[MACE-MPA-0 (machine-learned potential)] Al2CuCo in P4/mmm: V/N = 12.3 A^3/atom